Calculations on MnFeSi (P-62m, #189) with PBEsol yield an enthalpy of formation of -0.40 eV/atom.